First-principles data

Cu$_{2}$KSe$_{4}$Ta (Ama2) | r2SCAN+rVV10 | occupation n_3p per K atom: 6.0 | occupied K 3p band center relative to the valence band maximum: -14.18 eV | occupation n_3d per Cu atom: 9.7 | occupied Cu 3d band center relative to the valence band maximum: -2.26 eV | occupation n_5d per Ta atom: 3.9 | occupation n_4p per Se atom: 4.7
Mo$_{2}$Si (I4/mcm) | r2SCAN | occupation n_4d per Mo atom: 5.3 | mean energy of the filled molybdenum 4d states measured from the Fermi level: -2.73 eV | occupation n_3p per Si atom: 2.7 | mean energy of the filled silicon 3p states measured from the Fermi level: -4.65 eV
Cr$_{4}$CuGaSe$_{8}$ (F$\bar{4}$3m) | r2SCAN | occupation n_3d per Cu atom: 9.7 | mean energy of the filled copper 3d states measured from the Fermi level: -1.76 eV | occupation n_4s per Ga atom: 1.1 | mean energy of the filled gallium 4s states measured from the Fermi level: -7.91 eV | occupation n_4p per Ga atom: 1.7 | occupation n_3d per Cr atom: 4.7
Ba2ScBi2 (Ibam) | r2SCAN+rVV10 | occupation n_6p per Bi atom: 4.6 | mean energy of the filled bismuth 6p states measured from the Fermi level: -2.39 eV
Mg2ZrIn4Sn (I4/mmm) | r2SCAN | occupation n_5s per Sn atom: 1.6 | mean energy of the filled tin 5s states measured from the Fermi level: -6.62 eV | occupation n_5p per Sn atom: 2.6 | mean energy of the filled tin 5p states measured from the Fermi level: -3.69 eV
PtZn$_{5}$Zr$_{6}$ (Immm) | r2SCAN | occupation n_4d per Zr atom: 3.4 | mean energy of the filled zirconium 4d states measured from the Fermi level: -2.04 eV | occupation n_5d per Pt atom: 8.9 | mean energy of the filled platinum 5d states measured from the Fermi level: -4.06 eV | occupation n_3d per Zn atom: 9.9 | mean energy of the filled zinc 3d states measured from the Fermi level: -7.49 eV
Cr$_{2}$ScTe$_{4}$ (C2/m) | r2SCAN+rVV10 | occupation n_5p per Te atom: 4.6 | mean energy of the filled tellurium 5p states measured from the Fermi level: -3.30 eV
Ag$_{5}$La$_{4}$Pt$_{2}$ (P2/m) | r2SCAN | occupation n_4d per Ag atom: 9.8 | mean energy of the filled silver 4d states measured from the Fermi level: -5.03 eV
matlockite-type BaClF | r2SCAN | occupation n_5p per Ba atom: 6.0 | occupied Ba 5p band center relative to the valence band maximum: -9.68 eV | occupation n_3p per Cl atom: 5.8 | occupied Cl 3p band center relative to the valence band maximum: -0.63 eV | occupation n_2p per F atom: 5.8 | occupied F 2p band center relative to the valence band maximum: -2.11 eV
Ag$_{3}$NpS$_{4}$ (P2/c) | r2SCAN | occupation n_4d per Ag atom: 9.8 | mean energy of the filled silver 4d states measured from the Fermi level: -3.59 eV | occupation n_6d per Np atom: 2.3 | occupation n_5f per Np atom: 4.0 | mean energy of the filled neptunium 5f states measured from the Fermi level: -1.05 eV | occupation n_3p per S atom: 4.7
Ge$_{2}$La$_{2}$Ni (C2/m) | r2SCAN | occupation n_4s per Ge atom: 1.3 | mean energy of the filled germanium 4s states measured from the Fermi level: -8.42 eV | occupation n_4p per Ge atom: 2.9 | mean energy of the filled germanium 4p states measured from the Fermi level: -2.34 eV
Mg$_{3}$NiSi$_{3}$ (C2/m) | r2SCAN | occupation n_3d per Ni atom: 9.0 | mean energy of the filled nickel 3d states measured from the Fermi level: -2.54 eV | occupation n_3p per Si atom: 3.6 | mean energy of the filled silicon 3p states measured from the Fermi level: -3.70 eV
Ga$_{2}$NiPt$_{8}$ (C2/m) | r2SCAN | occupation n_3d per Ni atom: 8.7 | mean energy of the filled nickel 3d states measured from the Fermi level: -1.82 eV | occupation n_5d per Pt atom: 9.0 | mean energy of the filled platinum 5d states measured from the Fermi level: -3.44 eV | occupation n_4s per Ga atom: 1.1 | mean energy of the filled gallium 4s states measured from the Fermi level: -7.90 eV
NpPu$_{2}$Rb$_{2}$S$_{6}$ (C2/m) | r2SCAN+rVV10 | occupation n_5f per Pu atom: 5.3 | occupied Pu 5f band center relative to the valence band maximum: -0.61 eV | occupation n_3p per S atom: 4.6 | occupied S 3p band center relative to the valence band maximum: -2.67 eV
Na$_{2}$PSSe$_{2}$ (C2/m) | r2SCAN+rVV10 | occupation n_3p per P atom: 3.0 | occupation n_4p per Se atom: 4.7 | occupied Se 4p band center relative to the valence band maximum: -1.85 eV | occupation n_3p per S atom: 4.8 | occupied S 3p band center relative to the valence band maximum: -2.51 eV
Cl$_{6}$HfK$_{2}$ (P2$_{1}$/c) | r2SCAN+rVV10 | occupation n_3p per K atom: 6.0 | occupied K 3p band center relative to the valence band maximum: -11.10 eV | occupation n_5d per Hf atom: 2.4 | occupation n_3p per Cl atom: 5.5 | occupied Cl 3p band center relative to the valence band maximum: -1.19 eV
Na2SrPuBr8 (P2/m) | r2SCAN+U | occupation n_6d per Pu atom: 2.3 | occupation n_5f per Pu atom: 4.9 | occupied Pu 5f band center relative to the valence band maximum: -2.32 eV | occupation n_4p per Br atom: 5.5 | occupied Br 4p band center relative to the valence band maximum: -1.45 eV
GaInLa$_{6}$ (P4/mmm) | r2SCAN | occupation n_5d per La atom: 2.3 | mean energy of the filled lanthanum 5d states measured from the Fermi level: -1.06 eV | occupation n_4f per La atom: 0.1 | mean energy of the filled lanthanum 4f states measured from the Fermi level: -0.76 eV | occupation n_5s per In atom: 1.2 | mean energy of the filled indium 5s states measured from the Fermi level: -5.17 eV
IrO$_{4}$Ru (I4$_{1}$md) | r2SCAN | occupation n_4d per Ru atom: 6.0 | mean energy of the filled ruthenium 4d states measured from the Fermi level: -3.26 eV | occupation n_5d per Ir atom: 6.7 | mean energy of the filled iridium 5d states measured from the Fermi level: -3.72 eV | occupation n_2p per O atom: 4.8 | mean energy of the filled oxygen 2p states measured from the Fermi level: -5.25 eV
Rh$_{8}$Zn (I4/mmm) | r2SCAN | occupation n_4d per Rh atom: 8.2 | mean energy of the filled rhodium 4d states measured from the Fermi level: -2.96 eV | occupation n_3d per Zn atom: 10 | mean energy of the filled zinc 3d states measured from the Fermi level: -7.16 eV
CrMn$_{3}$Pd$_{12}$ (P4/mmm) | r2SCAN | occupation n_3d per Cr atom: 4.8 | mean energy of the filled chromium 3d states measured from the Fermi level: -1.87 eV | occupation n_3d per Mn atom: 5.4 | mean energy of the filled manganese 3d states measured from the Fermi level: -3.10 eV | occupation n_4d per Pd atom: 9.4 | mean energy of the filled palladium 4d states measured from the Fermi level: -2.71 eV
Ba$_{4}$In$_{5}$La (P4/mmm) | r2SCAN | occupation n_5p per Ba atom: 5.9 | mean energy of the filled barium 5p states measured from the Fermi level: -14.10 eV | occupation n_5d per La atom: 2.2 | mean energy of the filled lanthanum 5d states measured from the Fermi level: -1.84 eV | occupation n_4f per La atom: 0.1 | mean energy of the filled lanthanum 4f states measured from the Fermi level: -0.95 eV
C$_{15}$H$_{13}$NO$_{4}$ (P$\bar{1}$) | r2SCAN+rVV10 | occupation n_2p per C atom: 2.7 | occupied C 2p band center relative to the valence band maximum: -5.06 eV | occupation n_1s per H atom: 0.6 | occupied H 1s band center relative to the valence band maximum: -6.49 eV | occupation n_2p per O atom: 4.7 | occupied O 2p band center relative to the valence band maximum: -4.69 eV
Cu$_{2}$PSbSr$_{2}$ (P$\bar{6}$m2) | r2SCAN | occupation n_3p per P atom: 4.7 | mean energy of the filled phosphorus 3p states measured from the Fermi level: -3.45 eV